Calculated properties

compound  space group  case  theory  remark  result
orthorhombic PtCo₂  Pnma, #62  -  HSE03  doubtful: the cells may be in different spin or electronic states, so their differences needn't come from the stated change  spin polarisation in the vicinity of the Fermi level -26.99 %; largest local spin magnetic moment μ_spin 2.224 μB
MgAg2Cu  Fm-3m  (110) surface, 8.9 Å film  HSE12s  -  theoretical energy gap 0.00 eV
orthorhombic Pb₅S₃SeTe  Imm2, #44  neutral Pb vacancy defect (Vac_Pb) (site 1 of 5), 30-atom cell, from the pure elements  DFT (r2SCAN)  -  E_form 2.15 eV
monoclinic BaS₆  C2/c, #15  -  hybrid DFT (HSE06)  -  theoretical energy gap 2.74 eV
Mg6AgAl  I4/mmm  (100) surface, 8.9 Å film  DFT (r2SCAN)  -  workfunction 3.77 eV
Ba3In5  P63/mmc  neutral In-on-Ba antisite (18-fold site), 32-atom cell  DFT-PBEsol  -  electronic DOS in a window of about ±0.4 eV centered on the Fermi energy 0.573 states/eV per atom
Ti5TaCo6  Cmmm  -  PBEsol+DMFT  -  largest screened d-shell local moment in the paramagnetic phase 0.550 μB; instantaneous d-shell moment (maximum over sites) 1.624 μB; quasiparticle mass enhancement 1.757
tetragonal Cu₂NiPt  I4/mmm, #139  Rh substitutional on Ni (Rh_Ni), 1 in 8  DFT (r2SCAN)  -  lattice constant a 3.691 Å; c lattice constant 7.274 Å; average distance from the dopant site to its 12 nearest neighbors 2.626 Å; volumetric strain based on volume per atom 1.249 %